Computed values

Na2Y2SnS6 in C2/m, #12; DFT (r2SCAN); electric field gradient Vzz at Sn: -6.37 ×10²¹ V/m²; asymmetry parameter of the electric field gradient at Sn: 0.10